DFT results

Task: estimate the LAK on r2SCAN geometries result for an O atom (bonded to 2 Ga and 1 Zn; 3.06 Å from the defect) at interstitial H (charge +1; as a hydroxyl; nearest metals Ga at 2.3 Å, Zn at 2.4 Å, Ga at 3.3 Å, Zn at 3.3 Å and Zn at 3.4 Å) in amorphous phase of In-Ga-Zn-O with 1:3:2 cation stoichiometry (remark: such values missed their lab check; a learned potential made the glass).
Answer: quadrupole coupling C_Q of ¹⁷O 5.43 MHz

Task: estimate the DFT (r2SCAN) result for an O atom (bonded to 1 In and 2 Ga at 1.87 to 2.15 Å) in amorphous In-Ga-Zn oxide (In:Ga:Zn = 2:1:1) (defect-free, quenched sample 7) (remark: such values missed their lab check; a learned potential made the glass).
Answer: quadrupole coupling C_Q of ¹⁷O 6.13 MHz and field-gradient asymmetry η 0.77

Q: What does HSE06 on r2SCAN geometries give for an O atom (bonded to 2 Ga and 2 Zn; to 2 Ga and 1 Zn without the defect; 3.63 Å from the defect) at interstitial H (charge -1; as a hydroxyl; nearest metals Zn at 2.3 Å, In at 2.4 Å, Zn at 2.4 Å, Zn at 2.5 Å and Zn at 2.8 Å) in amorphous InGaZnO4 (remark: such values missed their lab check; a learned potential made the glass; it may ionize in a larger cell; metals trap two of the electrons, and in HSE06 such forms are almost never as stable as charge +1; includes a lasting rearrangement of the glass)?
A: The quadrupole coupling C_Q of ¹⁷O is 5.17 MHz.

Task: estimate the HSE06 on r2SCAN geometries result for an O atom (bonded to 1 Ga and 2 Zn at 1.84 to 1.98 Å) in a-Ga-Zn-O (cation ratio Ga:Zn = 1:5) (no defects, quench #2) (remark: such values missed their lab check; a learned potential made the glass).
Answer: quadrupole coupling C_Q of ¹⁷O 4.31 MHz

Q: What does DFT (r2SCAN) give for an O atom (bonded to 1 In and 2 Ga at 1.83 to 2.29 Å) in amorphous In-Ga-Zn oxide (In:Ga:Zn = 2:2:1) (defect-free, quenched sample 8) (remark: such values missed their lab check; a learned potential made the glass)?
A: The quadrupole coupling C_Q of ¹⁷O is 5.32 MHz and the field-gradient asymmetry η is 0.43.

Q: What does HSE06 on r2SCAN geometries give for an O atom (bonded to 2 Ga and 1 Zn; 2.74 Å from the defect) at an O vacancy holding one H (charge +1; as H on metal; the missing O was bonded to 2 Ga and 1 Zn; nearest metals Ga at 1.8 Å, Zn at 2.0 Å, Ga at 2.5 Å, Zn at 3.1 Å and Ga at 3.3 Å) in a-Ga-Zn-O (cation ratio Ga:Zn = 2:1) (remark: such values missed their lab check; a learned potential made the glass)?
A: The quadrupole coupling C_Q of ¹⁷O is 4.94 MHz.

Q: What does r2SCAN with semicore states give for an O atom (bonded to 2 In and 2 Ga at 1.87 to 2.62 Å) in a-In-Ga-O (cation ratio In:Ga = 2:1) (no defects, quench #2) (remark: such values missed their lab check; a learned potential made the glass)?
A: The quadrupole coupling C_Q of ¹⁷O is -3.18 MHz.

Task: estimate the DFT (r2SCAN) result for an O atom (bonded to 3 In and 1 Ga; 2.74 Å from the defect) at interstitial H (charge -1; as H on metal; nearest metals In at 1.8 Å, In at 2.0 Å, In at 3.0 Å, Ga at 3.0 Å and Zn at 3.2 Å) in amorphous phase of In-Ga-Zn-O with 2:1:2 cation stoichiometry (remark: such values missed their lab check; a learned potential made the glass; usually not the lowest form at this charge).
Answer: quadrupole coupling C_Q of ¹⁷O -2.57 MHz and field-gradient asymmetry η 0.84

Q: What does DFT (r2SCAN) give for an O atom (bonded to 1 Ga and 2 Zn; 2.96 Å from the defect) at an O vacancy holding one H (charge +1; as H on metal; the missing O was bonded to 2 Ga and 2 Zn; nearest metals Zn at 1.8 Å, Zn at 2.0 Å, Ga at 2.5 Å, Zn at 3.0 Å and Ga at 3.0 Å) in a-Ga-Zn-O (cation ratio Ga:Zn = 1:1) (remark: such values missed their lab check; a learned potential made the glass)?
A: The quadrupole coupling C_Q of ¹⁷O is 4.98 MHz and the field-gradient asymmetry η is 0.34.

Task: estimate the LAK on r2SCAN geometries result for an O atom (bonded to 1 Ga and 3 Zn; 2.89 Å from the defect) at an O vacancy (charge 0; the missing O was bonded to 1 Ga and 3 Zn; nearest metals Zn at 2.1 Å, Zn at 2.1 Å, Zn at 2.5 Å, Ga at 2.6 Å and Ga at 3.1 Å) in amorphous In-Ga-Zn oxide (In:Ga:Zn = 1:3:6) (remark: such values missed their lab check; a learned potential made the glass).
Answer: quadrupole coupling C_Q of ¹⁷O 3.51 MHz

Task: estimate the LAK on r2SCAN geometries result for an O atom (bonded to 2 Ga and 1 Zn; 3.02 Å from the defect) at an O vacancy (charge 0; the missing O was bonded to 3 Ga; nearest metals Ga at 1.6 Å, Ga at 1.7 Å, Ga at 2.4 Å, Ga at 2.8 Å and Ga at 3.2 Å) in amorphous phase of In-Ga-Zn-O with 1:4:1 cation stoichiometry (remark: such values missed their lab check; a learned potential made the glass).
Answer: quadrupole coupling C_Q of ¹⁷O 5.04 MHz

Q: What does HSE06 on r2SCAN geometries give for an O atom (bonded to 1 In, 2 Ga and 1 Zn; 3.13 Å from the defect) at an O vacancy (charge +2; the missing O was bonded to 2 In and 2 Ga; nearest metals In at 2.2 Å, Ga at 2.2 Å, Ga at 2.3 Å, In at 2.4 Å and In at 3.0 Å) in amorphous phase of In-Ga-Zn-O with 3:2:1 cation stoichiometry (remark: such values missed their lab check; a learned potential made the glass; includes a lasting rearrangement of the glass)?
A: The quadrupole coupling C_Q of ¹⁷O is 3.25 MHz.